Computed values

WCoGe(10-10) surface in P-62m, hexagonal, 10.4 Å thick film / r2SCAN+rVV10 (remark: doubtful: the cells may differ in a second way, such as a distortion that only some of them made, so their differences needn't come from the stated change) / electron work function 4.45 eV
Zr2NiZn3 in P63/mmc, (10-10) surface, 13.2 Å film / HSE06 / electron work function 3.67 eV
CuTiGe(11-20) surface in P63mc, hexagonal, 6.1 Å thick film / r2SCAN+SOC / electron work function 4.52 eV
FePt2Ni8(100) surface in C2/m, monoclinic, 6.2 Å thick film / HSE06 / electron work function 4.69 eV
Mg3RhAg2(10-10) surface in P-3m1, trigonal, 3.9 Å thick film / HISS (remark: doubtful) / electron work function 3.26 eV
NiAu2Zn, (110)-cut slab, thickness ≈ 8 Å, Ag substituted for the outermost Au / PBEsol / electron work function 4.59 eV
Hf2NiC in Cmcm, (110) surface, 13.1 Å film / r2SCAN / electron work function 3.39 eV
NbMo2Se6, neutral Nb-on-Mo antisite (site 2 of 2) in a sheet, 27-atom cell / PBEsol / electron work function 5.45 eV
Mo2RuCu(110) surface in P4mm, tetragonal, 9.0 Å thick film / LDA / electron work function 5.08 eV
BaSrMgIn(110) surface in F-43m, cubic, 11.7 Å thick film / r2SCAN / electron work function 2.29 eV
WMo, (111)-cut slab, thickness ≈ 7 Å / HISS / electron work function 4.29 eV
tetragonal rutile VO2(001) surface, 5.6 Å thick film / r2SCAN / electron work function 4.97 eV [measured: VO2 (P21/c): work function 4.81 eV]